the aqueous cleavage of the Si-C bond of Si(OH)3-CH2OH (a cluster model of a low-k film, as made or after a plasma) by HF, 3 further explicit waters, etchant at 1 mol/L, associative path | PBE0-D3(BJ)/SMD//B3LYP-D4 (remark: this method missed its lab check; the change with temperature is unreliable) | log10 of the per-bond transition state theory rate in s⁻¹ at 80 °C in 1 M etchant -10.5
PH* → H* + P* on the Si-terminated IrSi(011) surface (b < a < c setting) | rev-vdW-DF2 (remark: this method missed its lab check) | activation energy from the adsorbed reactant 0.33 eV
amorphous SiO2 with 4.1 OH per nm², C atom (in a molecule with no bond to the surface; bonded to 3 H and O) of intact adsorbed SiMe3(OMe), coverage 0.69 per nm² | HSE06 ΔSCF on r2SCAN+rVV10 geometries (remark: its lab check passed, but had no case like this; one small patch, and a learned potential made the glass; the surface is metastable, as it has a lower form) | C 1s core-level binding energy (CLBE, from the surface's pre-adsorption vacuum level, aligned to one measured peak) 291.75 eV
cobalt disilicide (Fm-3m), fluorite structure, [100] tension at a constant hydrostatic pressure of 8 GPa, other stress components relaxed, stress and strain relative to the hydrostatic state | RPBE (remark: past the first instability in r2SCAN) | Cauchy stress at 15% tensile strain 14.8 GPa | Cauchy stress at 17.5% tensile strain 16.8 GPa | Cauchy stress at 20% tensile strain 19.2 GPa | Cauchy stress at 22.5% tensile strain 22.0 GPa | Cauchy stress at 25% tensile strain 24.9 GPa | Cauchy stress at 27.5% tensile strain 27.6 GPa
parallel-stacked bilayer WS₂ in AbA AbA registry, under a normal load of 8 GPa, stacking sequence read from the bottom, uppercase = anion | optB86b-vdW (remark: not checked against measurements; sensitive to the choice of valence shells) | generalized stacking fault energy (enthalpy) relative to AbA BcB 310.07 meV per unit cell | spacing of the atomic planes bounding the van der Waals gap 3.131 Å
InGaZnO₄ in a low-density amorphous state at 5.24 g/cm³, O atom (bonded to 1 In, 1 Ga and 1 Zn; 3.42 Å from the defect) at an O vacancy holding one H (charge +1; as H on metal; the missing O was bonded to 2 Ga and 1 Zn; nearest metals Ga at 1.8 Å, Ga at 1.9 Å, Zn at 2.6 Å, Zn at 3.0 Å and Zn at 3.2 Å) | r2SCAN (remark: not checked against measurements; a learned potential made the glass; without the cell's charged background, about 0.2 eV higher per unit of positive charge; with the core hole its sign may differ) | O 1s XPS binding energy shift (initial-state approximation) referenced to the mean of all O sites in the defect-free film -0.05 eV | O 1s binding energy shift in the initial-state approximation, relative to the same atom without the defect 0.04 eV
diffusion of Mn along the Σ11 (113)[1-10] symmetric tilt GB in fcc Cu | r2SCAN (remark: this method missed its lab check) | segregation energy from the Cu lattice interior, most stable bulk site as reference (negative = stable segregation) -0.12 eV
interstitial hydrogen near the interface between Si₃N₄ and Si(001), on the a-Si₃N₄ side, 4.3 Å from interface 2, bonds: 1 N at charge +1, 1 Si at charge -1 | HISS (remark: one site in one model; the same calculation in HSE06 missed its lab check) | energy of the +1/-1 charge transition level above the valence-band maximum of silicon 1.26 eV